DFT results

According to r2SCAN+rVV10 with HSE06 band edges, SrSnO3(010) on top of tetragonal HfO2(001) has a barrier height for holes going from the film to the substrate of 1.21 eV and a barrier height for electrons going from the substrate to the film of -1.52 eV.